[ωB97M-V without VV10//ωB97X-D3(BJ)] gaseous Hf(NiPr2)(OMe)3, name: (diisopropylamido)trimethoxohafnium (remark: not checked against measurements): mean static electronic polarizability volume α′ = 26.1 Å^3
[RPBE//rev-vdW-DF2] Ir(acac)3 adsorbed on Ir(211) precovered with 1.1 acac per nm², 1.82 nm² cell, acac: acetylacetonate (remark: the same calculation in rev-vdW-DF2 missed its lab check on clean surfaces): adsorption energy E_ads (negative = bound) = 1.03 eV, change in E_ads with respect to the pristine surface (positive = less strongly bound) = 1.37 eV
[HISS + one-dimensional multiphonon theory with HSE06 coupling] diamond cubic Si (space group Fd-3m), Sb on Si's site next to interstitial Si, net spin 0 μB at charge +3 and 1 μB at charge +2, in a metastable form at charge +2 (remark: the pair isn't bound at some charges; the carrier changes its orbital on the way; such values missed their lab check badly, and real capture can be far faster): direct nonradiative multiphonon hole capture cross section at room temperature, initial charge state +2 = 7.2e-18 cm²
[DFT (r2SCAN)] ruthenium metal (space group P6₃/mmc), isolated 2.99 nm thick (0001) slab, slab of 14 atomic layers, ordered F adlayer (7.9 atoms/nm²) on the top surface, 300 K, transport along [112̄0], projected onto atomic spheres: relative contribution of atomic layer 6 from the top to the ballistic conductance = 7.0 %, relative contribution of atomic layer 7 from the top to the ballistic conductance = 7.3 %, relative contribution of atomic layer 8 from the top to the ballistic conductance = 7.2 %, relative contribution of atomic layer 9 from the top to the ballistic conductance = 6.8 %, relative contribution of atomic layer 10 from the top to the ballistic conductance = 7.1 %, relative contribution of atomic layer 11 from the top to the ballistic conductance = 7.1 %
[PBE0-D3(BJ)/SMD//B3LYP-D4] aqueous-phase H₃PO₄ attack that cleaves the Hf–O bond of the Hf-silicate model cluster Hf(OSiH₃)₂(OH)-OSiH₃, 3 additional explicit waters, etchant concentration 1 mol L⁻¹, via initial coordination of the entering ligand to the metal, not the lowest route located (remark: this method missed its lab check; rough, as a constrained structure stands in for a saddle; the metal has fewer neighbors than in many solids, so may react far more easily than its film; the metal may hold too few waters; ωB97M-V's barriers on metals are below measured ones; forms with a further bridge, which can be much lower, were left out): ΔG‡(25 °C, largest rise from reactants or any earlier minimum) = 61.4 kJ/mol
[r²SCAN-D4/SMD//B3LYP-D4] SiF₃-N(SiH₃)₂ + CH3COOH in aqueous solution, Si-N bond cleavage (silicon nitride cluster model), 3 additional explicit water molecules, 1 M etchant, associative mechanism (remark: this method missed its lab check): complexation free energy at 25 °C (reactant complex minus separated reactants) = 28.3 kJ/mol, Gibbs free energy of the first intermediate (adduct) relative to the separated reactants at 25 °C = 6.4 kJ/mol, Gibbs free energy change from the separated reactants to the second intermediate, an adduct, at 25 °C = 7.1 kJ/mol, TS3 Gibbs energy vs. free reactants (2 H transfers, 25 °C) = 35.5 kJ/mol, Gibbs free energy of the third intermediate (adduct) relative to the separated reactants at 25 °C = 9.3 kJ/mol, Gibbs energy of the fourth transition state relative to the separated reactants (Si-O forms and 3 H transfers, 25 °C) = 29.4 kJ/mol
[DFT (r2SCAN)] AuAl2 (space group Fm-3m), free-standing 2.97 nm thick (110) film, 14 atomic layers, 300 K, current along [1-10] (remark: not checked against measurements): ballistic conductance per unit width at E − EF = -0.2 eV = 25.2 G₀/nm, ballistic conductance per unit width at E − EF = -0.1 eV = 24.9 G₀/nm, ballistic conductance per unit width at E − EF = +0.1 eV = 24.2 G₀/nm, ballistic conductance per unit width at E − EF = +0.2 eV = 22.5 G₀/nm
[r²SCAN on r²SCAN+rVV10 geometries] bare monoclinic ZrO2(-111), intact adsorbed H2O2, coverage 0.75 per nm² (remark: at best metastable, as a reacted form is lower): ΔE_vac (adsorbate-covered minus adsorbate-free surface) = 0.28 eV
[r²SCAN+rVV10] β-Si₃N₄ (0001) surface with NH₂ and NH densities of 6.0 and 6.0 nm⁻², respectively, reaction N-H* + V(NMe2)4 → N-V(NMe2)3* + HNMe2 (first ligand exchange), 1.50 nm² surface cell: bond distance of the new V-N bond in the product state = 1.91 Å
[HSE06 on r²SCAN geometries] amorphous multicomponent oxide with In, Ga and Zn cations in a mole ratio of 1:1:4, O atom (neighbours Zn at 1.90 Å (which has 4 O), Zn at 1.95 Å (4 O), Zn at 1.97 Å (4 O), Zn at 2.10 Å (4 O); 3.32 Å from the defect) at an O vacancy with one H 2.2 Å away (charge 0; as H on metal; the missing O was bonded to 4 Zn; the metals nearest to the vacant site are Zn at 1.5 Å, Zn at 2.3 Å, Zn at 2.9 Å, Zn at 3.1 Å and Zn at 3.2 Å) (remark: not checked against measurements; a learned potential made the glass; it may ionize in a larger cell; this form is never the stable one in HSE06): isotropic ¹⁷O hyperfine constant a_iso = -48.6 MHz, smallest-magnitude principal component of the oxygen-17 hyperfine interaction = -42.4 MHz, principal ¹⁷O hyperfine coupling constant of intermediate magnitude = -42.6 MHz, largest-magnitude principal component of the oxygen-17 hyperfine interaction = -60.9 MHz
[HSE06 on r²SCAN geometries] amorphous Ga-Zn oxide (Ga:Zn = 5:1), Ga atom (bonded to 5 O; 3.69 Å from the defect) at an O vacancy holding one H (charge +1; as H on metal; the missing O was bonded to 3 Ga; nearest metals Ga at 1.9 Å, Ga at 2.0 Å, Ga at 2.3 Å, Ga at 3.4 Å and Ga at 3.4 Å) (remark: such values missed their lab check; a learned potential made the glass): nuclear quadrupole coupling constant C_Q of ⁷¹Ga = 16.4 MHz
[PBEsol ΔSCF on r²SCAN+rVV10 geometries] Al₂O₃(0001) (α phase, clean surface), F atom (in F4W; bonded to W; one of 2 alike) of the adsorbed product of the step WF5* → WF4* + F* (earlier: WF6 dissociates at its bond to F), adsorbate coverage of 0.73 per nm² (remark: its lab check passed, but had no case like this; the product may have lower forms; less sure, as electrons probably drifted into a level that the hole pulls down): binding energy Eb of the fluorine 1s level with respect to the vacuum level of the surface without adsorbates (calibrated to one measured line) = 690.36 eV